Computed values

crystal	functional	remark	activation energy for migration of the Mn–vacancy pair on Rh sites [eV]
bulk diffusion of Mn in fcc Rh	r2SCAN meta-GGA	this method missed its lab check	1.85